DFT results

compound, symmetry, case, functional, remark, result, experiment
GaIn2As3, No. 156, "tellurium-for-arsenic substitution (TeAs) (site 3 of 6), 16.7% Te", GGA-PBE, -, calculated gap between filled and empty levels 0.000 eV, -
bcc Fe, Im-3m, -, GGA-PBEsol, -, magnetic moment 2.11 μB/atom, saturation moment per atom 2.22 μB (from saturation magnetisation)
14H-cadmium iodide, -, "nanosheet, 3 layers", HSE06@PBE, -, calculated band gap 3.17 eV, bulk CdI2 (phase not stated): band gap 3.1 eV (bulk)
Ga3In3PAs5, No. 146, "neutral missing arsenic atom (VAs) (site 3 of 3), 24-atom cell, from the pure elements", GGA-PBEsol, -, formation energy 2.78 eV, -
MoZr3N4, No. 187, -, MACE-MPA-0 (machine-learned potential), -, elastic constant C44 111.2 GPa; Poisson's ratio (Hill average) 0.270; longitudinal speed of sound in a polycrystal 7.184 km/s; transverse speed of sound in a polycrystal 4.033 km/s; elastic Debye temperature 587.1 K, -
MoWN2, No. 25, "oxygen-for-nitrogen substitution (ON) (next to 2 Mo and 4 W), 1 in 16", GGA-PBEsol, -, density of states within about 0.4 eV of the Fermi level 0.529 states/eV per atom, -
Zr2CN, P4/mmm, "O substituting for N, 1 in 8", MACE-MPA-0 (machine-learned potential), -, substitution energy -1.96 eV, -
Bi6Pd4PtRu, No. 148, -, rev-vdW-DF2, -, density of states within about 0.4 eV of the Fermi level 0.548 states/eV per atom, -
ZrTi2CN2(11-20) surface, No. 156, 6.2 Å film, LDA, -, density of states within about 0.2 eV of the Fermi level 0.464 states/eV per atom, -
TaNbMo2O11, R3m, -, LDA, doubtful: it includes the strain energy of another functional's geometry, formation energy -2.64 eV/atom, -
WTeS, No. 12, -, PBE+D3(BJ), -, mean spacing of the layers 6.702 Å, -
W2S3Te, R3m, -, PBE+D3(BJ), -, calculated widest gap near the Fermi level 0.464 eV; calculated gap between filled and empty levels 0.464 eV, -